Calculated properties

compound	system	theory	remark	log10 of the site-normalized net reaction rate in s⁻¹ at 150 °C, with competing channels neglected	log10 of the site-normalized net reaction rate in s⁻¹ at 250 °C, with competing channels neglected	log10 of the site-normalized net reaction rate in s⁻¹ at 350 °C, with competing channels neglected
clean TiN(100) surface	reaction Mo(MeCp)(CO)2(NO) → O* + C8H7MoNO2* (Mo(MeCp)(CO)2(NO) = dicarbonyl(methylcyclopentadienyl)(nitrosyl)molybdenum) at a full inhibitor layer of acetylacetone (enol) (bound by Hacac → C5H7O2* + ½ H2; 3.4 per nm²), 1.78 nm² cell, gas at 10 Pa	transition-state theory on optB88-vdW//r2SCAN+rVV10	not checked against measurements; a product has no bond to the surface, and might desorb; its electronic state is in doubt; with estimated vibrations	-17.6	-14.9	-13.1